Calculated properties

Within PET-OMat-S+D3(BJ) (machine-learned potential), rhombohedral perovskite KNbO3 ((11-20) in-plane biaxial strain of +0.8%) is found to have an E_strain of 1.159 meV per atom and a ⟨σ∥⟩ (tension positive) of 1.703 GPa.
LiCaCoH6 (F-43m, No. 216) (biaxially strained by +2% in the (110) plane, cell otherwise fixed) was studied in MACE-MPA-0 (machine-learned potential), where its E_strain equals 2.529 meV per atom and its ⟨σ∥⟩ (tension positive) equals 2.208 GPa.
RbAg3Te2 (P-3m1, No. 164) ((0001) in-plane biaxial strain of +1.6%) was studied in DFT (r2SCAN), where its E_strain equals 1.281 meV per atom and its ⟨σ∥⟩ (tension positive) equals 0.338 GPa.
Within DFT-PBEsol, MgCu2GeSe4 (I-42m) (+3% uniaxial strain along [001]) is found to have an E_strain of 2.474 meV per atom and a longitudinal stress in uniaxial tension (+) or compression (−) of 1.214 GPa.
Within DFT-PBEsol, In2SnS (I-42d, No. 122) (biaxially strained by +1.5% in the (001) plane, cell otherwise fixed) is found to have an E_strain of 3.731 meV per atom and a ⟨σ∥⟩ (tension positive) of 1.265 GPa.
Within DFT-PBEsol, InAlP2 (P-4m2, No. 115) ((001) in-plane biaxial strain of +3%) is found to have an E_strain of 12.58 meV per atom and a ⟨σ∥⟩ (tension positive) of 2.882 GPa.
Rb2Ga2SiGe (P-6m2, No. 187) (biaxially strained by +3% in the (0001) plane, cell otherwise fixed) was studied in DFT (LDA), where its E_strain equals 18.88 meV per atom and its ⟨σ∥⟩ (tension positive) equals 3.147 GPa.
chalcopyrite ZnSnAs2 (uniaxial strain ε = -1.6% along [001]) was studied in DFT (r2SCAN), where its E_strain equals 1.258 meV per atom and its longitudinal stress in uniaxial tension (+) or compression (−) equals -0.996 GPa.
Within EAM (force field), WPdPt (Cmcm, No. 63) (biaxially strained by +3.6% in the (100) plane, cell otherwise fixed) is found to have an E_strain of 49.80 meV per atom and a ⟨σ∥⟩ (tension positive) of 12.49 GPa.
β-PtO2 (Pnnm) (-4.5% uniaxial strain along [001]) was studied in DFT-PBEsol, where its E_strain equals 24.45 meV per atom and its longitudinal stress in uniaxial tension (+) or compression (−) equals -15.48 GPa.
Sn2GeSi2 (R-3m, No. 166) ((0001) in-plane biaxial strain of +0.8%) was studied in PET-MAD-S 1.6 (machine-learned potential), where its E_strain equals 1.121 meV per atom and its ⟨σ∥⟩ (tension positive) equals 0.879 GPa.
AgAlS2 (P3m1, No. 156) ((0001) in-plane biaxial strain of +3%) was studied in PET-MAD-S 1.6 (machine-learned potential), where its E_strain equals 14.92 meV per atom and its ⟨σ∥⟩ (tension positive) equals 4.162 GPa.
delafossite AgAlO2 (R-3m, No. 166) ((10-10) in-plane biaxial strain of +2.4%) was studied in PET-OMAD-S (machine-learned potential), where its E_strain equals 15.17 meV per atom and its ⟨σ∥⟩ (tension positive) equals 8.701 GPa.
Co4CuAgAl2 (Cmmm, No. 65) (biaxially strained by +4.5% in the (001) plane, cell otherwise fixed) was studied in PET-OMat-S (machine-learned potential), where its E_strain equals 43.72 meV per atom and its ⟨σ∥⟩ (tension positive) equals 11.29 GPa.
Within DFT-PBEsol, Rb4HCl2Br (P2/m, No. 10) (uniaxial strain ε = +1% along [100]) is found to have an E_strain of 0.170 meV per atom and a longitudinal stress in uniaxial tension (+) or compression (−) of 0.157 GPa.
stannite-type Cu2CdSnTe4 (uniaxial strain ε = -0.8% along [001]) was studied in r²SCAN+rVV10, where its E_strain equals 0.208 meV per atom and its longitudinal stress in uniaxial tension (+) or compression (−) equals -0.279 GPa.